Computed values

| crystal | case | functional | remark | BE(Ru 3d5/2) relative to the Fermi edge with single-line experimental calibration [eV] | Ru 3d5/2 binding energy shift relative to the substrate peak [eV] |
|---|---|---|---|---|---|
| Ru(0001) with a quarter monolayer of atomic oxygen adsorbed at hcp hollows in a (2×2) arrangement | surface Ru atom (bonded to O and 9 Ru, and to 2 C and Ru of the adsorbate; 1.0 Å below the adsorbate-free surface's top heavy atom; one of 3 alike) beside intact adsorbed tricarbonyl(2,3-dimethylbutadiene)ruthenium, coverage = 0.99/nm2 | PBEsol ΔSCF on r²SCAN+rVV10 geometries | its lab check passed, but had no case like this; at best metastable, as a reacted form is lower | 280.20 | 0.21 |